DFT results

formula & space group & case & functional & result \\
\hline
SbTe2 & C2/m & temperature: 900, bands: hse06, carriers: electrons, doping: 19 & AMSET without the carriers' screening of phonons (r2SCAN's bands fitted to HSE06's, with spin-orbit coupling) & POP share of the total electron scattering rate at 900 K (pure crystal) 89 %; Fröhlich scattering rate for electrons in the pristine material at 900 K 119.3 per ps; n-type Seebeck coefficient S (10¹⁹ cm⁻³, 900 K, AMSET) -313 μV K⁻¹ \\
NaCuSb2 & Pna21 & temperature: 900, bands: hse06, carriers: electrons, doping: 19 & AMSET without the carriers' screening of phonons (r2SCAN's bands fitted to HSE06's, with spin-orbit coupling) & POP share of the total electron scattering rate at 900 K (pure crystal) 76 %; Fröhlich scattering rate for electrons in the pristine material at 900 K 34.3 per ps; n-type Seebeck coefficient S (10¹⁹ cm⁻³, 900 K, AMSET) -403 μV K⁻¹ \\
B4 ZnO & - & - & AMSET without the carriers' screening of phonons (r2SCAN's bands fitted to HSE06's, with spin-orbit coupling) & POP share of the total electron scattering rate at 900 K (pure crystal) 93 %; best-to-worst-axis S²σ ratio at 900 K from AMSET, at the electron concentration that maximizes the best-axis S²σ 1.0; n-type PF_max at 900 K (AMSET, best axis) 3.5 μW/(cm K²); electrical conductivity at an electron concentration of 10¹⁹ cm⁻³ and 900 K (AMSET) 38 S/cm; AMSET carrier mobility at an n-type doping level of 10¹⁹ cm⁻³ and T = 900 K 24 cm2/V·s \\
RbBaYWO$_6$ & P4/nmm & - & AMSET without the carriers' screening of phonons (r2SCAN's bands fitted to HSE06's, with spin-orbit coupling) & POP share of the total electron scattering rate at 900 K (pure crystal) 100 %; best-to-worst-axis S²σ ratio at 900 K from AMSET, at the electron concentration that maximizes the best-axis S²σ 1.2; n-type PF_max at 900 K (AMSET, best axis) 8.8 μW/(cm K²); electrical conductivity at an electron concentration of 10¹⁹ cm⁻³ and 900 K (AMSET) 4 S/cm; AMSET carrier mobility at an n-type doping level of 10¹⁹ cm⁻³ and T = 900 K 3 cm2/V·s \\
MgPo & P63mc & - & AMSET without the carriers' screening of phonons (r2SCAN's bands fitted to HSE06's, with spin-orbit coupling) & POP share of the total electron scattering rate at 900 K (pure crystal) 95 %; best-to-worst-axis S²σ ratio at 900 K from AMSET, at the electron concentration that maximizes the best-axis S²σ 1.1; n-type PF_max at 900 K (AMSET, best axis) 5.2 μW/(cm K²); electrical conductivity at an electron concentration of 10¹⁹ cm⁻³ and 900 K (AMSET) 205 S/cm; AMSET carrier mobility at an n-type doping level of 10¹⁹ cm⁻³ and T = 900 K 128 cm2/V·s \\
Cd$_2$Te$_3$O$_8$ & C2 & - & AMSET without the carriers' screening of phonons (r2SCAN's bands fitted to HSE06's, with spin-orbit coupling) & POP share of the total electron scattering rate at 900 K (pure crystal) 96 %; best-to-worst-axis S²σ ratio at 900 K from AMSET, at the electron concentration that maximizes the best-axis S²σ 3.1; n-type PF_max at 900 K (AMSET, best axis) 1.4 μW/(cm K²); electrical conductivity at an electron concentration of 10¹⁹ cm⁻³ and 900 K (AMSET) 1 S/cm; AMSET carrier mobility at an n-type doping level of 10¹⁹ cm⁻³ and T = 900 K 1 cm2/V·s \\
RbSn$_3$Sb$_3$ & Pnma & temperature: 900, bands: hse06, carriers: electrons, doping: 19 & AMSET without the carriers' screening of phonons (r2SCAN's bands fitted to HSE06's, with spin-orbit coupling) & POP share of the total electron scattering rate at 900 K (pure crystal) 79 %; Fröhlich scattering rate for electrons in the pristine material at 900 K 102.2 per ps; n-type Seebeck coefficient S (10¹⁹ cm⁻³, 900 K, AMSET) -453 μV K⁻¹ \\
SnAs$_2$ & Pbam & temperature: 900, bands: hse06, carriers: electrons, doping: 19 & AMSET without the carriers' screening of phonons (r2SCAN's bands fitted to HSE06's, with spin-orbit coupling) & POP share of the total electron scattering rate at 900 K (pure crystal) 77 %; Fröhlich scattering rate for electrons in the pristine material at 900 K 21.2 per ps; n-type Seebeck coefficient S (10¹⁹ cm⁻³, 900 K, AMSET) -274 μV K⁻¹ \\